Calculated properties

the gas-phase dissociative electron attachment e⁻ + ZnMe(OAc) → Zn(OAc)⁻ (rearranged) + CH3 was studied in B2GP-PLYP-D3(BJ)//ωB97X-D3(BJ) (remark: not checked against measurements), where its thermochemical threshold at 0 K equals 1.28 eV.